Crystal, Symmetry, Method, net magnetization [Bohr magnetons per atom]
MnH2S2, C2/m, r2SCAN+rVV10, 0.00
Tl2TcI2Br4, C2/m, r2SCAN+rVV10, 0.00
K6NaF8, P-31m, r2SCAN, 0.07
Na4CrIr3S8, R-3m, r2SCAN, 0.00